compound, symmetry, theory, remark, enthalpy of mixing ΔH_mix from the P-6m2 end members BN and GaN [meV/atom]
Ga2BN3, Amm2, DFT-LDA, doubtful: it includes the strain energy of another functional's geometry, 66.74